Ga2TeSe [P3m1], sheet, 3 layers
functional: PBE+D3(BJ)
remark: doubtful
electron affinity (EA): 4.40 eV

α-quartz SiO2 [P3221], (0001) surface, 5.5 Å film
functional: DFT (PBE)
electron affinity (EA): 4.27 eV
measured: SiO2 (phase not stated): electron affinity = 0.9 eV

bulk Janus 3R-MoSSe, atomically thin sheet, 4 layers
functional: SCAN
remark: doubtful
electron affinity (EA): 3.73 eV

hexagonal indium monosulfide (InS) [P6$_3$/mmc], atomically thin sheet, 2 layers
functional: DFT (LDA)
electron affinity (EA): 5.05 eV

InTeI, atomically thin sheet
functional: DFT (LDA)
electron affinity (EA): 4.44 eV

barium telluride (BaTe), thin film exposing the (110) face, about 10 Å thick, with Ca for the outermost Ba
functional: DFT (PBEsol)
electron affinity (EA): 3.15 eV

tetragonal AlSc$_2$N$_3$ [I4/mmm], (001) face, 6.5 Å film
functional: DFT (PBEsol)
electron affinity (EA): 2.15 eV

trigonal CdZnS$_2$ [P3m1], (11$\bar{2}$0) face, 3.9 Å film
functional: PBE+D3(BJ)
electron affinity (EA): 3.49 eV

In2PAs [R3m], (11-20) surface, 10.7 Å film
functional: DFT (PBE)
electron affinity (EA): 4.21 eV

rhombohedral Cd$_4$S$_3$Te [R$\bar{3}$m], (11$\bar{2}$0) face, 7.8 Å film
functional: AM05
electron affinity (EA): 4.61 eV

trigonal CdHgS$_2$ [P3m1], (11$\bar{2}$0) face, 8.3 Å film
functional: DFT (PBEsol)
electron affinity (EA): 4.56 eV

BaAu2PbO4 [C2/m], (010) surface, 9.5 Å film
functional: DFT (r2SCAN)
electron affinity (EA): 4.74 eV